DFT results

Q: What does optB88-vdW//rev-vdW-DF2 give for CH3CCCCH2 adsorbed on Al/Rh-terminated RhAl(110) (remark: the same calculation in rev-vdW-DF2 missed its lab check)?
A: The formation energy (against CH4(g) and H2(g)) is 5.86 eV.

Task: estimate the ωB97M-V//ωB97X-D3(BJ) result for the gas-phase ion-pair formation e⁻ + Ga(NH3) → Ga⁻ + NH3⁺ + e⁻ (remark: not checked against measurements; an atom's spin-orbit lowering may be too small).
Answer: thermochemical threshold energy at 0 K 10.26 eV

Q: What does hybrid DFT (HSE06) give for an O atom (bonded to 2 Si at 1.61 to 1.68 Å with an angle of 152°; 3.5 Å from the defect's centre; at the interface) at a Si dangling bond (backed by three Si, a centre of the Pb family) (charge -1; 0.9 Å into the Si from the interface) in a stack of Si(110)–SiO₂ interface model 2 (remark: one small model of the interface)?
A: The intrinsic-atomic-orbital (IAO) charge of O (ground state) is -0.91 e.

Task: estimate the TASK on r2SCAN geometries result for the growth-type intrinsic stacking fault (I1) on (0001) in BeO (P6₃mc, no. 186) (normal strain of +3% across the plane (positive = tensile), σ⊥ held at the resulting value and its work included, one per 47 Å in a periodic cell) (remark: not checked against measurements).
Answer: theoretical band gap narrowing 0.031 eV, valence band edge relative to the perfect crystal's 0.020 eV and conduction band edge relative to the perfect crystal's -0.011 eV